Computed values

Calculations on a surface Ir atom (bonded to 9 Ir, and to S of the adsorbate; 0.1 Å above the adsorbate-free surface's top heavy atom; one of 2 alike) beside intact adsorbed SO2 on bare Ir(111) surface (at a coverage of 0.98/nm²) with r²SCAN+rVV10 yield a shortest bond length Ir-Ir of 2.68 Å, a longest bond length Ir-Ir of 2.80 Å and a bond length Ir-S (to the adsorbate) of 2.27 Å.